amorphous InGaZnO4 (cooled at 270 K/ps), In atom (bonded to 5 O; to 6 O without the defect; 3.82 Å from the defect) at interstitial H (charge -1; as a hydroxyl; nearest metals Ga at 2.5 Å, In at 2.7 Å, Zn at 3.0 Å, In at 3.4 Å and In at 3.5 Å) by HSE06 on r2SCAN geometries (remark: such values missed their lab check, which had only other elements; a learned potential made the glass; it may ionize in a larger cell; metals trap two of the electrons, and in HSE06 such forms are almost never as stable as charge +1) → quadrupole coupling constant C_Q of ¹¹⁵In 211 MHz